Compound; Symmetry; Method; Calculated energy band gap [eV]
LaZrSb; I4/mmm; r2SCAN; 0.0
AlInAs2; R3m; HSE06+D3; 1.6